First-principles data

formula & space group & method & distance to the next valence band [eV] \\
\hline
KY(NH2)4 & C2/c & r²SCAN & 0.00 \\
Hf7ZrO16 & I-4m2 & r²SCAN & 0.00 \\
RbYGeS3 & P21/m & r²SCAN+rVV10 & 0.69 \\
Pb2HgS2I2 & C2/m & r²SCAN+rVV10 & 0.07 \\
Cs2CaNb2O7 & I4/mmm & r²SCAN & 0.00 \\
Rb2N2Te & C2/c & r²SCAN+rVV10 & 0.00 \\
CaHAt & P4/nmm & r²SCAN+rVV10 & 0.12 \\
La3BiO7 & Cmcm & r²SCAN & 0.00 \\
BaCa2Ti2H14 & I4/mmm & r²SCAN & 0.74 \\
MgZrNi2Bi2 & I-42d & r²SCAN & 0.15 \\
Ca2Ga2GeO7 & P21 & r²SCAN & 0.00 \\
C8H15N3S & P-1 & r²SCAN+rVV10 & 0.07 \\
YAuSnS3 & Pnma & r²SCAN & 0.16 \\
Ag(C2H6N2S)(CN) & P-1 & r²SCAN+rVV10 & 0.18 \\
Cs2InAlCl6 & Fm-3m & r²SCAN+rVV10 & 1.56 \\
Rb2ZnSn & Cmcm & r²SCAN & 0.53 \\
Li3AlN2 & Ia-3 & r²SCAN & 0.00 \\
NbBr2Cl2 & Immm & r²SCAN+rVV10 & 0.76 \\
Na2LiAlH6 & R-3 & r²SCAN & 1.90 \\
TlGeF5 & C2/c & r²SCAN & 0.27 \\
KAc(SeO3)2 & R-3 & r²SCAN & 0.72 \\
MgTa2Co3Sb3 & Cc & r²SCAN & 0.03 \\
RbNa2GaO3 & Cmcm & r²SCAN & 0.00 \\
C8H7IO & Cc & r²SCAN+rVV10 & 0.00 \\
TaNbRu2Sb2 & Pm & r²SCAN & 0.00 \\
CaPbO3 & Pnma & r²SCAN & 0.00 \\
KHg(HF2)F4 & P-1 & r²SCAN & 0.24 \\
C4H6N2O6 & P-1 & r²SCAN+rVV10 & 0.26 \\
Ag2HgF4 & Imma & r²SCAN & 0.07 \\
Tb2Ti2O7 & Fd-3m & r²SCAN & 0.00 \\
Nb2Co2InSb & I-42d & r²SCAN & 0.00 \\
C26H16N4O4 & P-1 & r²SCAN+rVV10 & 0.03 \\